Calculated properties

Sn₂NiMn₅N₂ (I4/mmm, #139) was studied in SevenNet-l3i5 (machine-learned potential), where its GH equals 66.79 GPa, its aggregate Young's modulus Y (VRH) equals 180.0 GPa, its highest Gamma-point phonon wavenumber of the calculated cell equals 599.0 cm-1, its Hill-averaged Poisson ratio equals 0.347, its isotropic aggregate VP equals 5.836 km/s and its polycrystalline transverse sound velocity equals 2.823 km/s.
ScY₃C₂Te₂ (P3m1, #156) was studied in PET-OMat-S (machine-learned potential), where its GH equals 58.97 GPa, its aggregate Young's modulus Y (VRH) equals 144.7 GPa, its c11 equals 158.3 GPa, its c12 equals 47.96 GPa, its c13 equals 53.03 GPa and its c33 equals 172.0 GPa.
Within MACE-MPA-0 (machine-learned potential), K2AcScSe4 (P2/m) is found to have a GH of 19.86 GPa, an aggregate Young's modulus Y (VRH) of 49.69 GPa, a Hill-averaged Poisson ratio of 0.251, an isotropic aggregate VP of 3.666 km/s, a polycrystalline transverse sound velocity of 2.114 km/s and a Debye temperature (elastic) of 222.2 K.
Within PET-MAD-S 1.6 (machine-learned potential), Sr2IrZn (Amm2) is found to have a GH of 23.02 GPa, an aggregate Young's modulus Y (VRH) of 56.15 GPa, a Hill-averaged Poisson ratio of 0.220, an isotropic aggregate VP of 3.152 km/s, a polycrystalline transverse sound velocity of 1.889 km/s and a Debye temperature (elastic) of 205.3 K.
Ti₃Ta₂Zr (P4/mmm, #123) was studied in SevenNet-0 (machine-learned potential) (remark: doubtful: it relaxed to a cell whose proportions differ from the given one's by over 8%), where its GH equals 6.22 GPa, its aggregate Young's modulus Y (VRH) equals 18.37 GPa, its c11 equals 136.9 GPa, its c12 equals 116.8 GPa, its c13 equals 117.0 GPa and its c33 equals 139.7 GPa.
Ga₃NiLa₄ (Pmm2, #25) was studied in PET-OMat-S (machine-learned potential), where its GH equals 13.70 GPa, its aggregate Young's modulus Y (VRH) equals 37.66 GPa, its Hill-averaged Poisson ratio equals 0.374, its isotropic aggregate VP equals 3.257 km/s, its polycrystalline transverse sound velocity equals 1.460 km/s and its Debye temperature (elastic) equals 164.3 K.
Within PBEsol, ZnCd₂S₂Te (Imm2, #44) is found to have a GH of 19.43 GPa, an aggregate Young's modulus Y (VRH) of 52.37 GPa, a Hill-averaged Poisson ratio of 0.347, an isotropic aggregate VP of 3.996 km/s and a polycrystalline transverse sound velocity of 1.933 km/s.
Within PBEsol, AlGa₃As₂Sb₂ (Pmm2, #25) is found to have a GH of 33.50 GPa, an aggregate Young's modulus Y (VRH) of 84.50 GPa, a Hill-averaged Poisson ratio of 0.261, a Vickers hardness predicted by an empirical model of 5.058 GPa, an isotropic aggregate VP of 4.508 km/s and a polycrystalline transverse sound velocity of 2.563 km/s.
Within LDA, BaCaF2 (R-3m) is found to have a GH of 19.45 GPa, an aggregate Young's modulus Y (VRH) of 52.10 GPa, a c11 of 84.24 GPa, a c12 of 42.56 GPa, a c13 of 37.32 GPa and a c33 of 83.65 GPa.
Within MACE-MPA-0 (machine-learned potential), Nb₂Se₅ (C2/c, #15) is found to have a GH of 17.53 GPa, an aggregate Young's modulus Y (VRH) of 39.87 GPa, a Hill-averaged Poisson ratio of 0.138, an isotropic aggregate VP of 2.791 km/s, a polycrystalline transverse sound velocity of 1.810 km/s and a Debye temperature (elastic) of 200.2 K.
Within EAM (force field), L12 Cu₃Ag (Pm-3m, #221) is found to have a GH of 20.07 GPa, an aggregate Young's modulus Y (VRH) of 56.66 GPa, a c11 of 116.1 GPa, a c12 of 102.9 GPa, a c44 of 40.37 GPa and a Hill-averaged Poisson ratio of 0.412.
Zn₂Hg₂CdS₅ (Imm2, #44) was studied in Stillinger-Weber (force field), where its GH equals 25.92 GPa, its aggregate Young's modulus Y (VRH) equals 69.56 GPa, its Hill-averaged Poisson ratio equals 0.342, its isotropic aggregate VP equals 4.290 km/s, its polycrystalline transverse sound velocity equals 2.103 km/s and its Debye temperature (elastic) equals 248.0 K.
Within r²SCAN, InCu₄Re (F-43m, #216) is found to have a GH of 57.22 GPa, an aggregate Young's modulus Y (VRH) of 155.2 GPa, a c11 of 238.4 GPa, a c12 of 150.0 GPa, a c44 of 67.99 GPa and a Hill-averaged Poisson ratio of 0.356.
Within PET-OMAD-S (machine-learned potential), IrSb (P63/mmc) is found to have a GH of 64.53 GPa, an aggregate Young's modulus Y (VRH) of 171.8 GPa, a c11 of 232.2 GPa, a c12 of 138.7 GPa, a c13 of 115.8 GPa and a c33 of 333.1 GPa.
Within GFN1-xTB (tight binding), MoZrS₄ (Pmmn, #59) (remark: doubtful: it relaxed to a cell whose proportions differ from the given one's by over 8%) is found to have a GH of 18.97 GPa, an aggregate Young's modulus Y (VRH) of 50.75 GPa and a Hill-averaged Poisson ratio of 0.338.
Within PET-OMAD-S (machine-learned potential), Mg₂Cu₂Sr₃P₄ (P-3m1, #164) is found to have a GH of 43.47 GPa, an aggregate Young's modulus Y (VRH) of 105.4 GPa, a c11 of 129.6 GPa, a c12 of 36.05 GPa, a c13 of 32.70 GPa and a c33 of 93.84 GPa.
GaInCs₂H₄ (Amm2, #38) was studied in PET-OMAD-S+D3(BJ) (machine-learned potential), where its GH equals 6.59 GPa, its aggregate Young's modulus Y (VRH) equals 17.59 GPa, its Hill-averaged Poisson ratio equals 0.334, its isotropic aggregate VP equals 2.479 km/s, its polycrystalline transverse sound velocity equals 1.237 km/s and its Debye temperature (elastic) equals 147.7 K.
Within PET-OMat-S (machine-learned potential), AlInB₂P₄ (Pmm2, #25) is found to have a GH of 57.99 GPa, an aggregate Young's modulus Y (VRH) of 145.7 GPa, a Hill-averaged Poisson ratio of 0.256, a Vickers hardness predicted by an empirical model of 8.757 GPa, an isotropic aggregate VP of 7.098 km/s and a polycrystalline transverse sound velocity of 4.064 km/s.
Within PET-OMAD-S (machine-learned potential), ZnMgK₂As₂ (P-4m2, #115) is found to have a GH of 18.79 GPa, an aggregate Young's modulus Y (VRH) of 46.32 GPa, a c11 of 68.41 GPa, a c12 of 12.44 GPa, a c13 of 16.40 GPa and a c33 of 39.06 GPa.
Nb4CuGaC2 (P-6m2) was studied in SevenNet-0 (machine-learned potential), where its GH equals 51.97 GPa, its aggregate Young's modulus Y (VRH) equals 139.7 GPa, its c11 equals 204.9 GPa, its c12 equals 113.2 GPa, its c13 equals 121.0 GPa and its c33 equals 221.8 GPa.
Within EAM (force field), AgAl₅Ti₂ (Amm2, #38) is found to have a GH of 21.68 GPa, an aggregate Young's modulus Y (VRH) of 59.44 GPa, a highest Gamma-point phonon wavenumber of the calculated cell of 283.3 cm-1, a TiAg₃–TiAl₃ mixing energy (P63/mmc endmembers as reference) of -15.57 meV/atom, a Hill-averaged Poisson ratio of 0.370 and an isotropic aggregate VP of 5.109 km/s.
Au₂K₆SeS₃ (R3, #146) was studied in PBEsol, where its GH equals 9.16 GPa, its aggregate Young's modulus Y (VRH) equals 23.97 GPa, its highest Gamma-point phonon wavenumber of the calculated cell equals 348.0 cm-1, its K₃AuSe₂–K₃AuS₂ mixing energy (R-3c endmembers as reference) equals 1.372 meV/atom, its Hill-averaged Poisson ratio equals 0.308 and its isotropic aggregate VP equals 3.066 km/s.
Within HSE06, Al₅RhTi (P4/mmm, #123) is found to have a GH of 72.95 GPa, an aggregate Young's modulus Y (VRH) of 183.2 GPa, a c11 of 233.7 GPa, a c12 of 58.47 GPa, a c13 of 75.24 GPa and a c33 of 239.0 GPa.
Within MACE-MPA-0 (machine-learned potential), Ag₃RbTeSe (P3m1, #156) is found to have a GH of 6.45 GPa, an aggregate Young's modulus Y (VRH) of 16.44 GPa, a c11 of 24.86 GPa, a c12 of 9.59 GPa, a c13 of 8.06 GPa and a c33 of 13.59 GPa.
AgNi₂Sb (Fm-3m, #225) was studied in MACE-MPA-0 (machine-learned potential), where its GH equals 12.54 GPa, its aggregate Young's modulus Y (VRH) equals 36.33 GPa, its c11 equals 124.0 GPa, its c12 equals 116.9 GPa, its c44 equals 27.02 GPa and its Hill-averaged Poisson ratio equals 0.449.
InNb₆V (Pm-3, #200) was studied in SevenNet-0 (machine-learned potential), where its GH equals 42.62 GPa, its aggregate Young's modulus Y (VRH) equals 116.8 GPa, its c11 equals 231.1 GPa, its c12 equals 108.8 GPa, its c44 equals 33.34 GPa and its Hill-averaged Poisson ratio equals 0.370.
Within MACE-MPA-0 (machine-learned potential), Au₃ZnTa₄Zr₄ (I4mm, #107) is found to have a GH of 44.43 GPa, an aggregate Young's modulus Y (VRH) of 120.5 GPa, a c11 of 202.6 GPa, a c12 of 88.41 GPa, a c13 of 119.2 GPa and a c33 of 207.8 GPa.
ScZrN (P3m1) was studied in PET-OMAD-S (machine-learned potential), where its GH equals 42.83 GPa, its aggregate Young's modulus Y (VRH) equals 114.7 GPa, its c11 equals 240.8 GPa, its c12 equals 58.06 GPa, its c13 equals 62.02 GPa and its c33 equals 225.4 GPa.
Within PET-OMAD-S (machine-learned potential), SnMg₂Cs₂Te₄ (C2/m, #12) is found to have a GH of 12.24 GPa, an aggregate Young's modulus Y (VRH) of 30.45 GPa, a Hill-averaged Poisson ratio of 0.244, an isotropic aggregate VP of 2.761 km/s, a polycrystalline transverse sound velocity of 1.606 km/s and a Debye temperature (elastic) of 159.6 K.
Within MACE-MPA-0 (machine-learned potential), SnHf₂ (I4/mcm, #140) is found to have a GH of 49.11 GPa, an aggregate Young's modulus Y (VRH) of 129.2 GPa, a c11 of 171.8 GPa, a c12 of 107.7 GPa, a c13 of 74.81 GPa and a c33 of 189.6 GPa.
Within SevenNet-l3i5 (machine-learned potential), Ni₃CoTa₂ (R-3m, #166) is found to have a GH of 82.38 GPa, an aggregate Young's modulus Y (VRH) of 221.6 GPa, a highest Gamma-point phonon wavenumber of the calculated cell of 392.1 cm-1, a Hill-averaged Poisson ratio of 0.345, an isotropic aggregate VP of 5.194 km/s and a polycrystalline transverse sound velocity of 2.528 km/s.
Within MACE-MPA-0 (machine-learned potential), BiLaSc₂O₆ (Cc, #9) is found to have a GH of 61.12 GPa, an aggregate Young's modulus Y (VRH) of 153.1 GPa, a highest Gamma-point phonon wavenumber of the calculated cell of 666.0 cm-1, a ScBiO₃–ScLaO₃ mixing energy (Cc endmembers as reference) of 16.52 meV/atom, a Hill-averaged Poisson ratio of 0.253 and an isotropic aggregate VP of 5.435 km/s.